crystal, symmetry, case, method, remark, result
ScSb5Se6Te3, Cm, "sheet, 1 layer", r²SCAN+rVV10, doubtful: it includes the strain energy of another functional's geometry, formation energy per atom -0.4 eV atom⁻¹
OsAl, -, "thin (110)-oriented layer, ≈11 Å thick, Os → Fe substitution at the outermost Os sites", PBEsol+SOC, -, magnetization M 0.5 Bohr magnetons per atom